Simulation summary

| Formula | System | Functional | Remark | log10 of the reactive sticking coefficient at 300 °C |
|---|---|---|---|---|
| the reaction Ru(cymene)(chd)* → Ru(chd)* + cymene* on Ru(10-11) | chd: 1,3-cyclohexadiene, cymene: p-cymene | harmonic transition-state theory on RPBE//rev-vdW-DF2 | the program warned about an electronic state; the path may rise further; only an estimate, as no saddle converged | -21.5 |